Calculated properties

W₂FePt₉ (P4/mmm) by PET-OMat-S (machine-learned potential) -> ΔEf -0.17 eV per atom
Ti2Cr2FeBi2 (I4/m) by DFT (PBE) -> magnetization M 0.59 Bohr magnetons per atom
CuHfO3 (R-3) by r2SCAN meta-GGA -> density 8.523 g/cm^3, mean NN distance 2.031 Å, length of lattice vector a 5.310 Å, c lattice constant 13.89 Å, average of the 6 shortest interatomic distances from the Cu site 2.128 Å
Cs₂FeBrF₆ (I4/mmm), uniaxially strained by +1.2% along [110] by r2SCAN meta-GGA -> maximum local spin moment 4.218 Bohr magnetons, elastic strain energy 0.175 meV atom⁻¹, σ (uniaxial, tension positive) 0.525 GPa
K₂SrPbI₆ (Fm3̄m) by DFT (PBEsol) -> atomic volume 49.8 A^3/atom
Ti₃MoAl₂ (P4/mmm), at 8 gigapascals by PET-MAD-S 1.6 (machine-learned potential) -> atomic volume 15.1 A^3/atom
Cs2SeS2 (Cmc21), -1% uniaxial strain along [001] by SOGGA11 (remark: doubtful: it relaxed to a cell whose proportions differ from the given one's by over 8%) -> atomic volume 52.2 A^3/atom
AlGa₃O₆ (R3), under biaxial strain of +3% in the (0001) plane, other dimensions fixed by r2SCAN meta-GGA -> direction-averaged hole mass mh (harmonic mean) 1.650 m_e, elastic strain energy 29.65 meV atom⁻¹, average in-plane stress (tensile positive) 16.07 GPa